{"formula": "the reaction Ir(MeCp)(cod)* → Ir(MeCp)* + cod* on Ir(211) precovered with 7.7 O per nm²", "case": "1.82 nm² cell, cod: 1,5-cyclooctadiene", "xc": "harmonic transition-state theory on rev-vdW-DF2", "remark": "this method missed its lab check on clean surfaces' barriers; DFT didn't follow the whole path; may be too fast, as any rise to the separated fragments isn't counted", "log10 γ (reaction probability per gas-phase collision with the surface, no blocking by the layer, 300 °C)": 0.0}
{"formula": "clean Si0.5Ge0.5(001)-2×1", "case": "band of the rock of SiH2 bonded to C and Si (mixed with the motion of the slab's own bonds; Si-Si stretch of SiH2 bonded to C and Si; one mode per cell) at the reacting site after the step SiH3CH3(g) → SiH2CH3* + H* (at the two atoms of one dimer (bare Si and bare Si)), 2.5 nm² cell", "xc": "DFT-PBEsol", "remark": "not checked against measurements; the product may have lower forms", "out-of-plane IR intensity per cell [km/mol]": 0.1}
{"formula": "adsorbate-free Ru(0001)", "case": "one impact of a neutral 75 eV Ar atom, normally incident on a substrate at 0 K, aimed 0.1 Å off the outermost ruthenium atom, along a line 0.10 Å from top-layer ruthenium and 1.48 Å from ruthenium 2.0 Å beneath the top, depths from the outermost substrate atom, negative on the vacuum side", "xc": "r2SCAN molecular dynamics", "remark": "one trajectory, not a mean", "distance of the incident particle from the nearest target atom 0.7 fs into the simulation [Å]": 4.12, "distance of the incident particle from the nearest target atom 4.1 fs into the simulation [Å]": 3.47, "distance of the incident particle from the nearest target atom 7.5 fs into the simulation [Å]": 2.82, "distance of the incident particle from the nearest target atom 10.9 fs into the simulation [Å]": 2.17, "distance of the incident particle from the nearest target atom 14.5 fs into the simulation [Å]": 1.54, "distance of the incident particle from the nearest target atom 17.8 fs into the simulation [Å]": 1.20}
{"formula": "(101)-oriented alpha-cristobalite SiO2 with a silanol number of 4.9 OH/nm2 (all single silanols)", "case": "reaction O-ZrI3* + H2O → O-ZrI2(OH)* + HI (co-reactant's ligand exchange; following O-H* + ZrI4 → O-ZrI3* + HI; the grafted Zr is bonded to one O and one OH of the surface), computational cell spanning 1.63 nm^2", "xc": "HSE06-D3(BJ)//r2SCAN+rVV10", "E_LUMO of the reacted slab vs. vacuum (any gas-phase product removed) [eV]": -3.18}
{"formula": "tetragonal (P42/nmc) Hf0.5Zr0.5O2 with Gd on 12.5% of the cation sites and F on 6.25% of the anion sites", "case": "stress-free, one quasi-random Hf14Zr14Gd4O60F4 cell", "xc": "r2SCAN+rVV10", "Z*(Gd), mean [e]": 4.02, "Z*(Hf), mean [e]": 5.23, "Z*(Zr), mean [e]": 5.35, "Z*(O), mean [e]": -2.63, "Z*(F), mean [e]": -1.56}
{"formula": "Mn at the coincidence interface of Ir(111) with TiN(001)", "case": "one solute atom per 1.02 nm², matched at 16:11 surface cells, rotated by 4.3°, TiN strained by 3.6% and 0.3%", "xc": "DFT-PBEsol", "remark": "the same calculation in r2SCAN missed its lab check; an idealized interface, with no sites tried inside the TiN", "Rice-Wang change in work of separation per solute atom, solute on the Ir fracture surface (negative if embrittling) [eV]": -0.27}
{"formula": "(MeCp)Rh(chd) + CH3OH gas-phase protolysis to Rh(CH3O)(chd) + MeCpH", "case": "MeCpH: 1-methylcyclopentadiene, chd: 1,3-cyclohexadiene", "xc": "ωB97M-V//ωB97X-D3(BJ)", "Eckart tunnelling factor κ at 100 °C for the highest TS": 1, "Eckart tunnelling factor κ at 200 °C for the highest TS": 1, "Eckart tunnelling factor κ at 300 °C for the highest TS": 1, "Eckart tunnelling factor κ at 400 °C for the highest TS": 1}
{"formula": "V_O + H near the interface of a-La2O3 on a-HfO2", "case": "z = 0.5 Å into amorphous HfO2, with z = 0 at interface 1", "xc": "HISS", "remark": "one site in one model; the passivant doesn't stay bonded at the defect; includes a wider rearrangement of the stack; the same calculation in HSE06 missed its lab check", "Fermi level above the amorphous La2O3 VBM at which charge states +3 and +1 have equal formation energy [eV]": 3.15}
{"formula": "a-GaZnO (Ga:Zn = 1:5)", "case": "Zn atom (bonded to 4 O; 2.60 Å from the defect) at interstitial H (charge +1; as a hydroxyl; nearest metals Zn at 2.4 Å, Ga at 2.5 Å, Zn at 2.6 Å, Zn at 2.6 Å and Zn at 2.8 Å)", "xc": "DFT-r2SCAN", "remark": "such values missed their lab check; a learned potential made the glass; includes a lasting rearrangement of the glass", "⁶⁷Zn NQCC (C_Q) [MHz]": 36.3, "asymmetry parameter η of the electric field gradient tensor": 0.66}
{"formula": "HfF4(100)", "case": "reaction Hf(dmae)2* + F* + Hdmae(g) → Hf(dmae)3* + HF(g) (dmae = 2-dimethylaminoethoxide) at a top Hf atom (originally bonded to 6 F), 1.52 nm² cell", "xc": "HSE06-D3(BJ)//r2SCAN+rVV10", "remark": "not checked against measurements; a state may be metastable", "ΔE_rxn for the ligand-uptake step [eV]": 0.17}
{"formula": "gas-phase reaction CHCCHCCO → CHCCHC + CO", "xc": "a collision-limit estimate on CCSD(T)//PBE0-D3(BJ) with Lindemann falloff", "remark": "not checked against measurements; the program warned about an electronic state; a species has a lower, rearranged form; the products need a change of spin", "upper-limit log10 k (k in s⁻¹) at 300 °C with 100 Pa of N2 as bath gas": -16.0}
{"formula": "a-InGaO (In:Ga = 1:5)", "case": "O atom (bonded to 3 Ga; 2.54 Å from the defect) at an O vacancy holding two H (charge +2; as one H on metal and a hydroxyl; the missing O was bonded to 3 Ga; nearest metals Ga at 1.9 Å, Ga at 2.2 Å, Ga at 2.3 Å, In at 3.5 Å and Ga at 3.7 Å)", "xc": "HSE06 on r2SCAN geometries", "remark": "such values missed their lab check; a learned potential made the glass", "¹⁷O NMR quadrupolar coupling parameter C_Q [MHz]": 6.36}
{"formula": "a-InGaO (In:Ga = 1:1)", "case": "O atom (neighbours Ga at 1.82 Å (which has 4 O), Ga at 2.08 Å (4 O), In at 2.15 Å (6 O), In at 2.27 Å (6 O); 2.36 Å from the defect) at an O vacancy (charge 0; the missing O was bonded to 1 In and 2 Ga; nearest metals In at 1.5 Å, Ga at 1.8 Å, Ga at 2.5 Å, Ga at 3.0 Å and Ga at 3.6 Å)", "xc": "r2SCAN with a full core hole", "remark": "such values missed their lab check; a learned potential made the glass", "defect-induced shift of the same atom's O K-edge onset [eV]": -0.53, "O K-edge XAS centroid shift vs. the same atom in the defect-free structure [eV]": -0.31}
{"formula": "gas-phase dissociative ionization e⁻ + ZnEt(NMe2) → ZnEt + NMe2⁺ (rearranged) + 2 e⁻", "xc": "CCSD(T)//ωB97X-D3(BJ)", "remark": "not checked against measurements", "thermodynamic threshold energy at 0 K [eV]": 8.86}
{"formula": "amorphous In-Zn oxide (In:Zn = 5:1)", "case": "O atom (neighbours Zn at 1.86 Å (which has 4 O), In at 2.03 Å (5 O), In at 2.12 Å (5 O); 2.11 Å from the defect) at an O vacancy (charge +2; the missing O was bonded to 3 In; nearest metals In at 2.1 Å, In at 2.1 Å, In at 2.7 Å, Zn at 3.0 Å and In at 3.8 Å)", "xc": "LAK with a full core hole on r2SCAN geometries", "remark": "such values missed their lab check; a learned potential made the glass", "defect-induced shift of the same atom's O K-edge onset [eV]": -0.23, "O K-edge XAS centroid shift vs. the same atom in the defect-free structure [eV]": -0.18}
{"formula": "3C-SiC", "sg": "F-43m", "case": "Co on Si's site, neutral, 1 unpaired electron", "xc": "PBEsol (partly with r2SCAN force constants) + T-matrix", "remark": "not checked against measurements; leaves out scattering by the defect's spin or reorientation; rough, as its spin state depends on the k-points; rough, as an atom is too loosely held to be harmonic", "lowest resonant phonon-scattering frequency, sharp or broad, from the scattering phase shifts [THz]": 0.22}
{"formula": "aqueous-phase reaction of H3PO4 with Sn(OH)3(OSiF3) to form SiF3(OP(O)(OH)2) and Sn(OH)4", "case": "non-ionized species at 1 mol·L⁻¹ in pure water, solvent not modeled explicitly", "xc": "DLPNO-CCSD(T)/CBS//B3LYP-D4 plus ωB97M-V/SMD solvation", "remark": "checked against only a few measurements", "Gibbs free energy of reaction at 25 °C [kJ/mol]": 24.1}
{"formula": "a-In–Ga–Zn–O with cation ratio In:Ga:Zn = 5:1:3", "case": "Zn atom (bonded to 5 O at 1.89 to 2.32 Å), pristine structure from quench run 5", "xc": "HSE06 on r2SCAN geometries", "remark": "such values missed their lab check; a learned potential made the glass", "⁶⁷Zn NQCC (C_Q) [MHz]": 24.9}
{"formula": "the gas-phase dissociative ionization e⁻ + GeMe2(OMe)2 → GeMe(OMe)2⁺ + CH3 + 2 e⁻", "xc": "CCSD(T)//ωB97X-D3(BJ)", "remark": "not checked against measurements", "thermodynamic threshold energy at 0 K [eV]": 10.05}
{"formula": "non-crystalline Ga2O3", "case": "O atom (of a hydroxyl; neighbours Ga at 1.89 Å (which has 4 O), Ga at 1.92 Å (4 O); H at 0.973 Å; 0.97 Å from the defect) at interstitial H (charge +1; as a hydroxyl; nearest metals Ga at 2.4 Å, Ga at 2.5 Å, Ga at 2.7 Å, Ga at 3.0 Å and Ga at 3.5 Å), broadening width 1 eV, energies corrected to reproduce the experimental peak in ZnO", "xc": "r2SCAN with half a core hole", "remark": "not checked against measurements; a learned potential made the glass; includes a lasting rearrangement of the glass", "O K-edge XANES peak height (absolute cross section, peak 1 of 2) [Mb]": 1.34, "σ_abs at O K-edge peak 2 of 2 [Mb]": 1.50}
{"formula": "a-In–Ga–Zn–O with cation ratio In:Ga:Zn = 4:1:1", "case": "In atom (neighbours O at 2.09, 2.09, 2.13, 2.15, 2.29 and 2.48 Å; nearest metal Zn at 2.98 Å; 3.23 Å from the defect) at interstitial H (charge +1; as a hydroxyl; nearest metals In at 2.7 Å, Zn at 2.7 Å, Zn at 2.8 Å, In at 2.8 Å and In at 2.9 Å)", "xc": "DFT-r2SCAN", "remark": "not checked against measurements; a learned potential made the glass; without the cell's charged background, about 0.2 eV higher per unit of positive charge; with the core hole its sign may differ", "In 1s binding energy shift in the initial-state approximation, relative to the In mean in the pristine film [eV]": -0.09, "In 1s BE shift (initial state only, same atom, defective minus pristine) [eV]": 0.43}
{"formula": "a-InZnO (In:Zn = 2:1)", "case": "In atom (bonded to 6 O at 2.14 to 2.28 Å) (the lower in coupling of 2 such), pristine structure from quench run 6", "xc": "HSE06 on r2SCAN geometries", "remark": "such values missed their lab check, which had only other elements; a learned potential made the glass", "¹¹⁵In quadrupolar coupling constant C_Q [MHz]": -141}
{"formula": "Si(100)-(2×1), with one H on each dimer atom", "case": "band of the Si-H stretch of SiH bonded to three Si (the lower in wavenumber of 2 such; one mode per cell) at the reacting site after the step Si-H* + Mo(NtBu)2(NMe2)2 → Si-Mo(NtBu)2(NMe2)* + HNMe2, 1.2 nm² cell", "xc": "rev-vdW-DF2", "remark": "not checked against measurements; the product may have lower forms", "out-of-plane IR intensity per cell [km/mol]": 14}
{"formula": "the gas-phase dissociative electron attachment e⁻ + SbH2(NHtBu) → SbH(NHtBu) + H⁻", "xc": "r2SCAN-D4//ωB97X-D3(BJ)", "remark": "not checked against measurements", "thermodynamic threshold energy at 0 K [eV]": 1.87}